Calculated properties

MACE-MPA-0 (machine-learned potential) predicts that the Ta2Nb5 (110) surface in #139 (6.9 Å thick) has a γ_surf of 2.09 J/m².
mBEEF gives the (100) surface of Al6AsSb5 in C2 (19.3 Å film) (remark: doubtful: it includes the strain energy of another functional's geometry) a γ_surf of 0.67 J/m².
MEAM (force field) gives the Fe3CoNi3 (11-20) surface in #160 (6.2 Å thick) a γ_surf of 2.15 J/m².
DFT (PBEsol) gives the ScPtAgIn (110) surface in #216 (7.0 Å thick) a γ_surf of 1.20 J/m².
DFT (PBEsol) gives the LaY2In (100) surface in #119 (9.5 Å thick) a γ_surf of 0.99 J/m².
SG4 predicts that the ordered Sc0.5Ga0.5N (010) surface in #8 (6.7 Å thick) (remark: doubtful: it includes the strain energy of another functional's geometry) has a γ_surf of 1.39 J/m².
DFT (r2SCAN) gives the MgTi2Nb (110) surface in #123 (7.0 Å thick) a γ_surf of 1.80 J/m².
WC gives the SrAgCu (11-20) surface in #187 (13.4 Å thick) (remark: doubtful: it includes the strain energy of another functional's geometry) a γ_surf of 0.84 J/m².
HSE12s gives the (10-10) surface of Ti3Ni3Ge2Si in P-62m (21.3 Å film) (remark: doubtful: it includes the strain energy of another functional's geometry) a γ_surf of 2.46 J/m².
vdW-DF-cx predicts that the PtAuAg2 (110) surface in #25 (9.2 Å thick) (remark: doubtful: it includes the strain energy of another functional's geometry) has a γ_surf of 1.46 J/m².
DFT-LDA predicts that the (101) surface of TaPt in P4/mmm (18.4 Å film) (remark: doubtful: it includes the strain energy of another functional's geometry) has a γ_surf of 2.62 J/m².
HISS gives the NbWSi2C4 (11-20) surface in #156 (7.8 Å thick) (remark: doubtful: it includes the strain energy of another functional's geometry) a γ_surf of 1.97 J/m².
r2SCAN+rVV10 gives the Y2Ni2Ga (010) surface in #71 (7.9 Å thick) a γ_surf of 1.60 J/m².
DFT (r2SCAN) gives the B1 NpS (001) surface (8.1 Å thick) a γ_surf of 0.54 J/m².
DFT (PBEsol) gives the (001) surface of Pd3PtGe2 in C2/c (3.8 Å film) a γ_surf of 1.35 J/m².
DFT (PBEsol) gives the Nb3B2 (101) surface in #127 (8.7 Å thick) a γ_surf of 3.62 J/m².
DFT (r2SCAN) predicts that the Rb2PoBr6 (111) surface in #225 (18.7 Å thick) has a γ_surf of 0.06 J/m².
hybrid DFT (HSE06) gives the Rb5H3Cl2 (100) surface in #12 (18.7 Å thick) a γ_surf of 0.23 J/m².
r2SCAN+rVV10 predicts that the LaNi2Si2 (100) surface in #129 (8.1 Å thick) (remark: doubtful: it includes the strain energy of another functional's geometry) has a γ_surf of 1.63 J/m².
TM gives the Au6CuSn12 (10-11) surface in #148 (7.7 Å thick) (remark: doubtful: it includes the strain energy of another functional's geometry) a γ_surf of 0.69 J/m².
SG4 gives the CdSnGe2O6 (001) surface in #15 (7.9 Å thick) (remark: doubtful: it includes the strain energy of another functional's geometry) a γ_surf of 0.78 J/m².
hybrid DFT (HSE06) predicts that the (110) surface of NbPdSi in Pnma (6.5 Å film) (remark: doubtful: it includes the strain energy of another functional's geometry) has a γ_surf of 2.37 J/m².
SevenNet-0 (machine-learned potential) gives the YCuBC (100) surface in #129 (7.1 Å thick) a γ_surf of 1.42 J/m².
DFT (PBEsol) predicts that the LaTa2Fe3 (110) surface in #123 (6.4 Å thick) has a γ_surf of 2.00 J/m².
DFT (r2SCAN) predicts that the Fe6Ge2P (10-10) surface in #189 (16.4 Å thick) has a γ_surf of 1.52 J/m².
PET-MAD-S 1.6 (machine-learned potential) predicts that the Pd2AuCu2 (001) surface in #12 (8.6 Å thick) has a γ_surf of 1.69 J/m².
r2SCAN+rVV10 predicts that the SnTiO3 (010) surface in #11 (3.7 Å thick) has a γ_surf of 0.58 J/m².
hybrid DFT (HSE06) predicts that the Y2Zn6Ge3 (10-10) surface in #189 (6.5 Å thick) (remark: doubtful: it includes the strain energy of another functional's geometry) has a γ_surf of 1.08 J/m².
DFT-LDA predicts that the VMo5 (100) surface in #65 (8.8 Å thick) (remark: doubtful: it includes the strain energy of another functional's geometry) has a γ_surf of 3.35 J/m².
PET-OMat-S (machine-learned potential) gives the (100) surface of Ag3AsS4 in Pmn21 (15.5 Å film) a γ_surf of 0.21 J/m².
PBEsol+D3(BJ) predicts that the B3N2P (100) surface in #119 (8.3 Å thick) (remark: doubtful: it includes the strain energy of another functional's geometry) has a γ_surf of 1.74 J/m².
DFT (PBEsol) gives the LaRhGe (110) surface in #109 (7.6 Å thick) a γ_surf of 1.20 J/m².